We ran DFT (PBEsol) on HfZr2WC4 (space group Cm) (+1% uniaxial strain along [001]) and found that its density of electronic states g(E) within roughly 0.2 eV on either side of the Fermi level is 0.297 states/eV per atom, its elastic strain energy is 1.563 meV per atom and its stress along the uniaxial loading direction (positive for tension) is 4.491 GPa.

When SnGeSiS$_{6}$ (space group Cc) ((001) biaxial strain, ε = -3%) is calculated with DFT (PBE), the mean atomic volume is 24.8 Å3/atom.

We ran DFT (PBEsol) on YInAl$_{2}$O$_{6}$ (space group P$\bar{3}$m1) and found that its θ$_{D}$ from elastic constants is 610.1 K.

When NiRhCo$_{2}$ (space group R$\bar{3}$m) is calculated with DFT (PBEsol) (remark: doubtful), the magnetic moment per atom is 1.17 μB per atom.

When Hf$_{2}$NbN$_{3}$ (space group I4/mmm) is calculated with DFT (PBE), the mean atomic volume is 11.5 Å3/atom.

We ran PBE0@PBE on a 2D form of BaSb$_{2}$Te$_{4}$ and found that its E$_{vac}$ − E$_{CBM}$ is 4.13 eV.

When SrAl2PbO6 (space group P4/mmm) is calculated with MACE-MPA-0 (machine-learned potential), the compression modulus is 129 GPa.

When HgPSe$_{2}$ (space group R$\bar{3}$m) is calculated with DFT (PBEsol), the density of electronic states g(E) within roughly 0.2 eV on either side of the Fermi level is 0.506 states/eV per atom and the average v$_{F}$ is 6.571 10⁵ m/s.

When LiI (space group Fm$\bar{3}$m) ((001) biaxial strain, ε = -3%) is calculated with DFT (PBEsol), the ρ is 4.510 g/cm3, the mean nearest-neighbour (NN) spacing is 2.863 Å, the shortest Li–neighbor distance in the first coordination shell is 2.863 Å, the first-shell Li bond distance (max.) is 3.006 Å and the out-of-plane strain ε$_{⊥}$ for the (001) orientation is 1.872 %. In experiments on unstrained LiI (Fm-3m), the density is 4.08 g/cm³ (theoretical density).

We ran WC on AsSbNP (space group P3m1) (on the lattice of InSbNP) and found that its density of electronic states g(E) within roughly 0.2 eV on either side of the Fermi level is 0.331 states/eV per atom and its average v$_{F}$ is 4.687 10⁵ m/s.

We ran DFT (PBEsol) on Ge$_{3}$Si$_{3}$N$_{8}$ (space group Pm) ((001) biaxial strain, ε = +0.75%) (remark: doubtful) and found that its elastic strain energy is 1.517 meV per atom.

When AlGa3N4 (space group Cm) (Cm order with 46% unlike pairs) is calculated with PET-OMAD-S (machine-learned potential), the total energy with respect to the Cm configuration with 42% unlike-atom pairs is -0.907 meV per atom.